First-principles data

an OsSbTe(110) slab (space group P21/c) (d_slab = 8.9 Å) was studied in DFT-LDA, where its work function equals 4.89 eV.
Within PET-OMAD-S (machine-learned potential), a Ge2HfSc2(100) slab (space group P4/mbm) (d_slab = 3.6 Å) is found to have a surface energy of 1.88 J/m2.
LiCaCoH6 (space group F-43m) was studied in HSE06 hybrid DFT, where its calculated band gap equals 4.49 eV.
Within r2SCAN meta-GGA, Co25Pb2 (space group R-3m) (distant dopant pair) is found to have a density of states within about 0.4 eV of the Fermi level of 0.852 states/eV per atom, a spin polarisation near the Fermi level of -64.49 % and a largest spin moment on one atom of 1.967 μB.
Within PET-OMat-S (machine-learned potential), Pd_Sb⁰ (10-fold site) in Pd4Sb4Sr3 (space group Pmmm) (33-atom simulation cell, with respect to the elemental phases) is found to have a defect formation energy of 1.25 eV.
an ordered Mg2PtIn0.5Al0.5(11-20) slab (space group P-6m2) (d_slab = 6.7 Å) was studied in HSEsol (remark: doubtful: it includes the strain energy of another functional's geometry), where its surface energy equals 1.21 J/m2.
Pd2Sc3Zn7 (space group C2/m) was studied in HSE12s, where its density of states within about 0.4 eV of the Fermi level equals 0.547 states/eV per atom.
PdTi5 (space group Cmmm) was studied in DFT (PBEsol), where its volume equals 16.0 Å³/atom.